Within r2SCAN+SOC, MgLa3Al2 in P4/mmm is found to have a ΔHf of -0.30 eV/atom. Within TM, In-site Be (Be_In) (3-fold site) in In3Se4 in R-3m (1 in 12) is found to have a mean density of states in a window of roughly ±0.4 eV centred on EF of 0.172 states/eV per atom. Within r²SCAN, a (110) slab of LiScAuAl in F-43m (4.5 Å film) (remark: doubtful: the gap is so narrow that the bands may be crossed or inverted) is found to have a computed direct gap Eg,dir of 0.080 eV. A neutral Mn-on-Si antisite in CeMnSi in P4/nmm (24-atom cell, from the pure elements) was studied in r²SCAN (remark: doubtful: it includes the strain energy of another functional's geometry), where its E_form equals 2.78 eV. Within PET-MAD-S 1.6 (machine-learned potential), ordered Cs0.5Rb0.5BiS2 in C2 is found to have a G_VRH of 6.60 GPa, a VRH Young's modulus of 17.14 GPa, a νH of 0.298, a polycrystalline longitudinal sound velocity of 2.288 km/s, an aggregate shear-wave velocity VS of 1.227 km/s and an elastic-constant Debye temperature TD of 123.3 K. Within rVV10, a 2D sheet of Ta2W2MoS10 in Cm (2 layers) is found to have an electron work function of 5.78 eV. A 2D sheet of Bi2STeI2 was studied in MGGAC (remark: doubtful), where its electron affinity χ equals 4.58 eV. A (110) slab of Sc4Zr in I4/m (10.1 Å film) was studied in r²SCAN, where its mean nearest-neighbor separation equals 3.116 angstrom, its extent of the slab's atomic coordinates along the surface normal equals 8.992 angstrom and its shortest interatomic contact equals 3.064 angstrom. A neutral Li interstitial in PbCdZn6Se8 in P-42m (32-atom cell, from the pure elements) was studied in r²SCAN, where its E_form equals 0.15 eV. A (100) slab of ScNi2Ge2 in I4/mmm (3.9 Å film) was studied in r²SCAN, where its mean density of states in a window of roughly ±0.2 eV centred on EF equals 0.631 states/eV per atom. Neutral antisite Pt on the W sublattice (Pt_W) in Nb6WPt in I4/mmm (32-atom cell, from the pure elements) was studied in r2SCAN+SOC, where its E_form equals -1.26 eV. Within r2SCAN+rVV10, neutral antisite Mn on the La sublattice (Mn_La) in La2MnRh4Ge3 in P-4m2 (30-atom cell, from the pure elements) (remark: not the ground state; doubtful: it includes the strain energy of another functional's geometry) is found to have an E_form of 3.13 eV. La2Co2BC3 in P1 was studied in r²SCAN, where its density equals 6.632 g/cm³, its mean nearest-neighbor separation equals 1.885 angstrom, its unit cell dimension a equals 3.866 angstrom, its lattice parameter b equals 3.941 angstrom, its length of lattice vector c equals 7.440 angstrom and its mean nearest-neighbour (NN) separation for carbon equals 1.410 angstrom. A (100)-oriented slab of HfZrCoAs (about 10 Å thick (on the ordered crystal's own axes), with P for the outermost As) was studied in HSE06, where its computed band gap equals 0.00 eV. A neutral Y-site vacancy (V_Y) (next to 2 Ge, 1 S and 3 Se) in ordered Y3GeSe1.5S0.5 in P-1 (36-atom cell, from the pure elements) was studied in GGA-PBEsol (remark: doubtful), where its E_form equals 3.39 eV. A (100) slab of ScCo4Sb2 in P4_2/mnm (7.3 Å film) was studied in BEEF-vdW, where its electron work function equals 4.65 eV. A neutral Ti self-interstitial (Ti_i) in cubic rubidium hexafluorotitanate (36-atom cell, from the pure elements) was studied in GGA-PBEsol, where its E_form equals 1.43 eV. The (110) surface of ThSi2-type YSi2 in I41/amd (8.3 Å film) was studied in HISS, where its mean density of states in a window of roughly ±0.2 eV centred on EF equals 0.354 states/eV per atom. The (001) surface of Ti3Cu2Al4 in C2/m (13.5 Å film) was studied in r²SCAN, where its E_surf equals 1.77 J/m^2. As-site Pb (Pb_As) in CsKAs2P in Fmmm (1 in 12) was studied in r²SCAN, where its net μ_spin per cell equals 1 μ_B and its largest local magnetic moment (spin contribution) equals 0.127 μ_B. Within r²SCAN, a (100) slab of V2In in I4/mmm (4.7 Å film) is found to have a mean nearest-neighbor separation of 2.476 angstrom, an extent of the slab's atomic coordinates along the surface normal of 3.811 angstrom and a shortest interatomic contact of 2.268 angstrom. Y2Au in Pnma was studied in r²SCAN, where its mean density of states in a window of roughly ±0.4 eV centred on EF equals 0.788 states/eV per atom. Within GFN1-xTB (tight binding), In substituting for Ge (site 1 of 3) in Ge3Si3C4 in Imm2 (1 in 15) is found to have a mean density of states in a window of roughly ±0.4 eV centred on EF of 0.127 states/eV per atom. Se-site Sb (Sb_Se) (next to 3 Cr and 1 Mn) in AgCr4MnSe8 in I-4m2 (1 in 16) was studied in GGA-PBEsol, where its mean density of states in a window of roughly ±0.4 eV centred on EF equals 0.276 states/eV per atom, its spin polarisation near the Fermi level equals 78.96 %, its net μ_spin per cell equals 31 μ_B and its largest local magnetic moment (spin contribution) equals 4.005 μ_B.